DFT results

La₂PtSn₂ (space group C2/m) was studied in r2SCAN, where its abs. cross section per particle volume (small sphere in water, 400–700 nm) equals 15 μm²/μm³ and its abs. cross section per particle volume (small sphere in water, 700–1350 nm) equals 5.1 μm²/μm³.

Mn₂(TeO₃)Br₂ (space group P2₁/m) was studied in HSE06, where its theoretical band-gap energy equals 3.83 eV.